amorphous mixed oxide of indium, gallium and zinc in the atomic proportions 3:1:1, In atom (bonded to 5 O; 3.40 Å from the defect) at an O vacancy holding one H (charge +1; as H on metal; the missing O was bonded to 2 In and 2 Zn; nearest metals Zn at 2.0 Å, In at 2.1 Å, In at 2.4 Å, Zn at 2.6 Å and Zn at 3.1 Å) by HSE06 on r²SCAN geometries (remark: such values missed their lab check, which had only other elements; a learned potential made the glass) → ¹¹⁵In nuclear quadrupole coupling constant (C_Q) 154 MHz
amorphous In2O3, In atom (bonded to 5 O at 2.02 to 2.49 Å), defect-free, quenched sample 1 by r²SCAN with semicore states (remark: such values missed their lab check, which had only other elements; a learned potential made the glass) → ¹¹⁵In nuclear quadrupole coupling constant (C_Q) -247 MHz